DFT (PBEsol) run on Y₃Fe₂B₂N₃ in I4/mmm, No. 139, (100) face, 6.8 Å thick layer finished: work function φ = 3.23 eV
optB88-vdW run on SrRh2Ga2 in P4/nmm, (100) surface, 6.5 Å film finished: work function φ = 3.93 eV
r2SCAN meta-GGA run on V2WFe in Fm-3m, (110) surface, 8.3 Å film (remark: doubtful: a missing or small moment may come from starting with too little spin, or none) finished: work function φ = 4.78 eV
DFT-LDA run on TiCu₂ in Cmcm, No. 63, (010) face, 4.5 Å thick layer finished: work function φ = 4.77 eV
r2SCAN meta-GGA run on Ta₂Nb₃Ru in Cmmm, No. 65, (010) face, 20.4 Å thick layer finished: work function φ = 4.44 eV
r2SCAN+SOC run on ThRuSi₃ in I4mm, No. 107, (100) face, 4.2 Å thick layer finished: work function φ = 4.24 eV
r2SCAN meta-GGA run on YScIrZn, slab cut parallel to the (110) plane, thickness of about 10 Å, with substitution of the outermost Sc by Zr finished: work function φ = 3.44 eV
DFT (PBEsol) run on YPt₂Ga in P6₃/mmc, No. 194, (101̄0) face, 11.3 Å thick layer finished: work function φ = 3.76 eV
DFT (PBEsol) run on MgIrP in Pnma, No. 62, (100) face, 6.4 Å thick layer finished: work function φ = 4.34 eV
r2SCAN meta-GGA run on Ta₃MoGa₂C₂ in P3m1, No. 156, (112̄0) face, 4.6 Å thick layer finished: work function φ = 3.82 eV
r2SCAN+rVV10 run on TaSi₂C₃ in Cmc2₁, No. 36, (010) face, 8.5 Å thick layer finished: work function φ = 4.41 eV
r2SCAN meta-GGA run on Mg3Ga in P-6m2, (11-20) surface, 4.8 Å film finished: work function φ = 3.49 eV
HISS run on Cr3CN in Cmcm, (110) surface, 10.5 Å film finished: work function φ = 3.90 eV
HSEsol run on divanadium trioxide (V₂O₃) in C2/m, No. 12, (100) face, 14.9 Å thick layer finished: work function φ = 5.09 eV; vs observed: V2O3 (R-3c): work function = 4.9 eV (photoemission spectroscopy)
HSE06 hybrid DFT run on Zr₈NO₂, slab cut parallel to the (101̄0) plane, about 12 Å thick, orientation given in the ordered crystal's axes, with carbon in place of the outermost oxygen finished: work function φ = 3.52 eV
DFT (PBEsol) run on La₂FeCoO₆ in R3̄, No. 148, (112̄0) face, 5.4 Å thick layer finished: work function φ = 4.60 eV
DFT (PBEsol) run on ZrTiCu, (110) film, about 9 Å thick finished: work function φ = 3.92 eV
BEEF-vdW run on Au₅In₂Sb₂ in P3̄m1, No. 164, (112̄0) face, 8.2 Å thick layer (remark: doubtful: the cells may differ in a second way, such as a distortion that only some of them made, so their differences needn't come from the stated change) finished: work function φ = 4.43 eV
r2SCAN+rVV10 run on Ni2AuSn4 in R-3m, (10-11) surface, 10.9 Å film finished: work function φ = 4.51 eV
mBEEF run on Hf₃Fe₂In in P4/mmm, No. 123, (101) face, 11.7 Å thick layer finished: work function φ = 3.69 eV
r2SCAN meta-GGA run on Ti₅MoZn₄ in P4/mmm, No. 123, (110) face, 6.7 Å thick layer finished: work function φ = 4.40 eV
HSE06 hybrid DFT run on Hf2Ni2Sn in P42/mnm, (100) surface, 14.0 Å film finished: work function φ = 3.79 eV
r2SCAN meta-GGA run on YTi2Ru3 in P4/mmm, (110) surface, 6.6 Å film finished: work function φ = 4.14 eV
mBEEF run on MgPd₂As in Cmcm, No. 63, (001) face, 10.8 Å thick layer finished: work function φ = 4.00 eV